First-principles data

We ran ωB97M-V//ωB97X-D3(BJ) on the gas-phase dissociative electron attachment e⁻ + InCl2(NEtMe) → InCl2 + NEtMe⁻ (remark: not checked against measurements) and found that its thermochemical threshold E<sub>th</sub>(0 K) is 1.81 eV. We ran PBE0-D3(BJ)//ωB97X-D3(BJ) on the gas-phase dissociative electron attachment e⁻ + tBuSH → tBu⁻ + SH (parent molecule: tert-butanethiol) (remark: not checked against measurements) and found that its thermochemical threshold E<sub>th</sub>(0 K) is 3.14 eV. We ran PBE0-D3(BJ)//ωB97X-D3(BJ) on the gas-phase dissociative electron attachment e⁻ + RhCp(CNMe) → RhCp⁻ + CNMe (CNMe: methyl isocyanide) (remark: not checked against measurements; a ground state's spin is unsure) and found that its thermochemical threshold E<sub>th</sub>(0 K) is 1.36 eV. When the gas-phase dissociative ionization e⁻ + InH(OEt) → In(OEt)⁺ + H + 2 e⁻ is calculated with PBE0-D3(BJ)//ωB97X-D3(BJ) (remark: not checked against measurements), the thermochemical threshold E<sub>th</sub>(0 K) is 8.94 eV. When the gas-phase dissociative electron attachment e⁻ + FeOCl2 → FeOCl⁻ + Cl is calculated with ωB97M-V//ωB97X-D3(BJ) (remark: not checked against measurements; unsure, as CCSD(T) disagrees), the thermochemical threshold E<sub>th</sub>(0 K) is -0.56 eV. We ran r²SCAN-D4//ωB97X-D3(BJ) on the gas-phase dissociative ionization e⁻ + GeMe2(OMe) → GeMe2⁺ + OCH3 + 2 e⁻ (remark: not checked against measurements) and found that its thermochemical threshold E<sub>th</sub>(0 K) is 10.41 eV. We ran r²SCAN-D4//ωB97X-D3(BJ) on the gas-phase ion-pair dissociation e⁻ + BiH<sub>2</sub> → BiH⁺ + H⁻ + e⁻ (remark: not checked against measurements) and found that its thermochemical threshold E<sub>th</sub>(0 K) is 9.69 eV. When dissociative electron ionisation of an isolated IrFCl2 molecule giving neutral IrCl2, F⁺ and 2 outgoing electrons is calculated with CCSD(T)//ωB97X-D3(BJ) (remark: not checked against measurements), the thermochemical threshold E<sub>th</sub>(0 K) is 20.48 eV. We ran r²SCAN-D4//ωB97X-D3(BJ) on the gas-phase dissociative electron attachment e⁻ + TaBr5 → TaBr4⁻ + Br (remark: not checked against measurements) and found that its thermochemical threshold E<sub>th</sub>(0 K) is 1.02 eV. When the gas-phase dissociative electron attachment e⁻ + MoCl3(NCMe)2 → MoCl2(NCMe)2 + Cl⁻ (NCMe: acetonitrile) is calculated with r²SCAN-D4//ωB97X-D3(BJ) (remark: not checked against measurements), the thermochemical threshold E<sub>th</sub>(0 K) is -0.03 eV. When the gas-phase dissociative electron attachment e⁻ + SnH2(iPr) → SnH(iPr) + H⁻ is calculated with B2GP-PLYP-D3(BJ)//ωB97X-D3(BJ) (remark: not checked against measurements), the thermochemical threshold E<sub>th</sub>(0 K) is 1.41 eV. We ran r²SCAN-D4//ωB97X-D3(BJ) on the gas-phase ion-pair dissociation e⁻ + C<sub>2</sub>HF<sub>5</sub> → CHF<sub>2</sub>CF<sub>2</sub>⁺ + F⁻ + e⁻ (parent molecule: pentafluoroethane) (remark: not checked against measurements) and found that its thermochemical threshold E<sub>th</sub>(0 K) is 10.92 eV. When gas-phase negative ion formation via e⁻ + AlF<sub>2</sub>(NH<sub>2</sub>) → AlF(NH<sub>2</sub>)⁻ + F is calculated with r²SCAN-D4//ωB97X-D3(BJ) (remark: not checked against measurements), the thermochemical threshold E<sub>th</sub>(0 K) is 5.36 eV. When the gas-phase dissociative electron attachment e⁻ + SiH3(StBu) → SiH2(StBu)⁻ + H is calculated with r²SCAN-D4//ωB97X-D3(BJ) (remark: not checked against measurements), the thermochemical threshold E<sub>th</sub>(0 K) is 2.00 eV. When the appearance of Br⁺ from gaseous SeO<sub>2</sub>Br<sub>2</sub> under electron impact (co-products: SeO<sub>2</sub>Br + 2 e⁻) is calculated with B2GP-PLYP-D3(BJ)//ωB97X-D3(BJ) (remark: not checked against measurements), the thermochemical threshold E<sub>th</sub>(0 K) is 13.12 eV. When the gas-phase dissociative ionization e⁻ + Te(OH) → Te + OH⁺ + 2 e⁻ is calculated with CCSD(T)//ωB97X-D3(BJ) (remark: not checked against measurements), the thermochemical threshold E<sub>th</sub>(0 K) is 15.52 eV.